[CCSD(T)//ωB97X-D3(BJ)] the gas-phase dissociation MoCpH → MoCp + H (remark: not checked against measurements; some of this molecule's thresholds have a large triples correction; a ground state's spin is unsure): D_0 = 3.20 eV
[CCSD(T)//ωB97X-D3(BJ)] the gas-phase dissociation iPrOH → iPr + OH, parent molecule: isopropanol (remark: not checked against measurements): D_0 = 4.02 eV